First-principles data

* rock-salt gallium phosphide: PET-MAD-S 1.6 (machine-learned potential) ΔE relative to the ZB phase 494.3 meV/atom
* NaCl-type aluminum arsenide: DFT (PBE) (remark: doubtful: it includes the strain energy of another functional's geometry) ΔE relative to the ZB phase 275.8 meV/atom
* 2H-aluminum phosphide: GFN1-xTB (tight binding) ΔE relative to the ZB phase 4.73 meV/atom
* rock-salt cadmium sulfide (#225): DFT (PBE) ΔE relative to the ZB phase 135.3 meV/atom
* ZnO (zinc oxide) (#194): PBEsol+D3 ΔE relative to the ZB phase 284.4 meV/atom
* B1 indium nitride, relaxed from the rocksalt structure: SCAN ΔE relative to the ZB phase 174.7 meV/atom
* 6H-SiC (P63mc), started as P63mc: non-SCC DFTB (tight binding) ΔE relative to the ZB phase 5.36 meV/atom
* wurtzite boron arsenide (#186): r2SCAN+rVV10 ΔE relative to the ZB phase 11.61 meV/atom
* wurtzite indium antimonide: CHGNet 0.3.0 (machine-learned potential) ΔE relative to the ZB phase -3.78 meV/atom
* AlN (aluminum nitride) (#187): DFT (PBE) ΔE relative to the ZB phase 793.6 meV/atom
* wurtzite ZnSe (P63mc): PET-OMat-S (machine-learned potential) (remark: doubtful: it includes the strain energy of another functional's geometry) ΔE relative to the ZB phase 1.76 meV/atom
* rock-salt InAs (Fm-3m): GFN1-xTB (tight binding) ΔE relative to the ZB phase -376.7 meV/atom
* SnGe (#186): DFT (PBE) (remark: doubtful: it includes the strain energy of another functional's geometry) ΔE relative to the ZB phase 16.22 meV/atom
* BP (boron phosphide) (#187): SevenNet-l3i5 (machine-learned potential) (remark: doubtful: it relaxed to a cell whose proportions differ from the given one's by over 8%) ΔE relative to the ZB phase 1447 meV/atom
* wurtzite BeTe (P63mc): DFT (PBE) ΔE relative to the ZB phase 5.27 meV/atom
* AlSb (aluminum antimonide) (#119): PET-MAD-S 1.6 (machine-learned potential) ΔE relative to the ZB phase 374.9 meV/atom